Simulation summary

AuSnBi (space group F-43m)
functional: LDA
remark: doubtful: it includes the strain energy of another functional's geometry
energy relative to the I4mm structure: -62.69 meV/atom

TiNbSb (space group I4/mmm)
functional: WC
remark: doubtful: it includes the strain energy of another functional's geometry
energy relative to the I4mm structure: -59.69 meV/atom